First-principles data

Task: estimate the hybrid DFT (HSE06) result for a complex of substitutional indium and a chromium interstitial in Si (silicon) (charge +1, spin 2, about Cs symmetry, nucleus: Si with 4 Si at 2.32 to 2.42 Å and 1 Cr at 2.52 Å, 2.52 Å from the atom with the most spin, mean of 2 alike) (remark: the isotropic part lacks core polarization).
Answer: isotropic hyperfine constant a(²⁹Si) 7.63 MHz and anisotropic part b of the silicon-29 hyperfine interaction (where A∥ = a + 2b) 0.99 MHz

Task: estimate the PBEsol on HSE06 geometries result for a complex of a magnesium substitutional on silicon and an oxygen substitutional on carbon in 4H-silicon carbide (4H polytype, charge -1, spin 1/2, on the hexagonal site of C and the quasi-cubic site of Si, about Cs symmetry, nucleus: Si with 3 C at 1.84 Å, with the most spin) (remark: the isotropic part lacks core polarization).
Answer: isotropic hyperfine constant a(²⁹Si) -81.2 MHz and anisotropic part b of the silicon-29 hyperfine interaction (where A∥ = a + 2b) -44.3 MHz

Task: estimate the hybrid DFT (HSE06) result for Ge on Si's site next to S on O's site in alpha-quartz SiO2 (P3221) (charge -1, spin 1/2, about C1 symmetry, nucleus: Si with 4 O at 1.58 to 1.63 Å, 3.22 Å from the atom with the most spin) (remark: a lower, rearranged state exists; the isotropic part lacks core polarization).
Answer: isotropic hyperfine constant a(²⁹Si) -16.4 MHz and anisotropic part b of the silicon-29 hyperfine interaction (where A∥ = a + 2b) -0.85 MHz

Task: estimate the DD-PBE0 on HSE06 geometries result for a complex of a carbon substitutional on nitrogen and an oxygen antisite on the nitrogen site in sinoite (disilicon dinitride oxide) (charge +1, spin 1/2, about C1 symmetry, nucleus: Si with 2 O at 1.59 to 1.78 Å, 1 N at 1.69 Å and 1 C at 1.79 Å, 1.79 Å from the atom with the most spin) (remark: the isotropic part lacks core polarization).
Answer: isotropic hyperfine constant a(²⁹Si) 46.7 MHz and anisotropic part b of the silicon-29 hyperfine interaction (where A∥ = a + 2b) -1.45 MHz